compound & space group & case & method & remark & result \\
\hline
thermal ALD of TiSi2 on Si-terminated C49-TiSi2(021) (axes a < c < b) from TiCpCl3, then Si2H6 & - & doses: 10 Pa for 2 s then 100 Pa for 10 s, with 5 s purges & a mean-field microkinetic model on RPBE//rev-vdW-DF2 (worse than guessing on published processes) & this model missed its lab check; the model has no sink for the precursor's carbon, so any that stays limits growth; no growth of TiSi2; that may be false, as this functional puts deposition too far uphill; not yet steady & net growth per cycle (GPC) of Si at 400 °C 0.00 atoms/nm²; net growth per cycle (GPC) of Ti at 400 °C 0.00 atoms/nm² \\
α-Al2O3 & R-3c & interstitial W, net spin 0 μB at charge +6 and 1 μB at charge +5, in a metastable form at charge +5 & HSE06 & the same atoms are lower as another defect; one charge is never the lowest (negative U); an unsure charge correction; such values missed their lab check & relaxation energy in charge state +6, from the equilibrium geometry of charge state +5 1.14 eV; Huang-Rhys parameter for charge state +6, from the relaxed geometry of charge state +5 14; effective phonon frequency ħΩ for charge state +6 in the +6/+5 configuration coordinate diagram 74 meV; relaxation energy in charge state +5, from the equilibrium geometry of charge state +6 1.17 eV; Huang-Rhys parameter for charge state +5, from the relaxed geometry of charge state +6 14; effective phonon frequency ħΩ for charge state +5 in the +6/+5 configuration coordinate diagram 74 meV \\